Relaxed structures from a DFT study of the recoil ejection of Br from the surface of initially bare Cu(110), then modified (added Br: 5.6 per nm²)

They can include metastable forms, forms that only their symmetry keeps from distorting, and reference structures, such as a clean host or a free molecule. Many lattices were held, and may come from another functional. Learned potentials proposed many of the starting structures, and made any amorphous part.

A slab (4 Br and 64 Cu atoms), relaxed in r2SCAN with the first 24 atoms held:
68
Lattice="10.07 0 0 0 7.1206 0 0 0 24.7" pbc="T T F"
Cu 1.259 1.78 2
Cu 3.776 1.78 2
Cu 6.294 1.78 2
Cu 8.811 1.78 2
Cu 1.259 5.34 2
Cu 3.776 5.34 2
Cu 6.294 5.34 2
Cu 8.811 5.34 2
Cu 0 0 3.259
Cu 2.518 0 3.259
Cu 5.035 0 3.259
Cu 7.552 0 3.259
Cu 0 3.56 3.259
Cu 2.518 3.56 3.259
Cu 5.035 3.56 3.259
Cu 7.552 3.56 3.259
Cu 1.259 1.78 4.518
Cu 3.776 1.78 4.518
Cu 6.294 1.78 4.518
Cu 8.811 1.78 4.518
Cu 1.259 5.34 4.518
Cu 3.776 5.34 4.518
Cu 6.294 5.34 4.518
Cu 8.811 5.34 4.518
Cu 0.005 0 5.811
Cu 2.511 0 5.811
Cu 5.041 0 5.811
Cu 7.546 0 5.811
Cu 2.523 3.56 5.811
Cu 5.029 3.56 5.811
Cu 7.558 3.56 5.811
Cu 10.064 3.56 5.811
Cu 1.258 1.787 7.076
Cu 3.776 1.773 7.076
Cu 6.293 1.787 7.076
Cu 8.811 1.774 7.076
Cu 1.258 5.334 7.076
Cu 3.776 5.347 7.076
Cu 6.293 5.334 7.076
Cu 8.811 5.347 7.076
Cu 2.517 0 8.383
Cu 5.034 0 8.384
Cu 7.552 0 8.383
Cu 10.069 0 8.384
Cu -0.001 3.56 8.384
Cu 2.516 3.56 8.384
Cu 5.034 3.56 8.384
Cu 7.551 3.56 8.384
Cu 1.257 1.762 9.628
Cu 3.775 1.799 9.627
Cu 6.292 1.762 9.628
Cu 8.81 1.799 9.628
Cu 3.775 5.322 9.627
Cu 8.81 5.322 9.627
Cu 1.257 5.359 9.627
Cu 6.292 5.359 9.627
Cu 0.01 0 10.888
Cu 2.503 0 10.887
Cu 5.045 0 10.888
Cu 7.538 0 10.887
Cu 2.528 3.56 10.888
Cu 5.021 3.56 10.888
Cu 7.562 3.561 10.888
Cu 10.056 3.561 10.889
Br 3.773 0.003 12.875
Br 8.808 0.005 12.874
Br 1.257 3.566 12.876
Br 6.291 3.566 12.876
